DFT results

Within r2SCAN meta-GGA, rhombohedral Sc4C2As [No. 166] is found to have a modulus of elasticity in shear of 41 GPa and a tensile modulus of 106 GPa.
cubic lithium antimonide (spin-restricted) was studied in r2SCAN+rVV10, where its formation energy from the elements equals -0.72 eV/atom.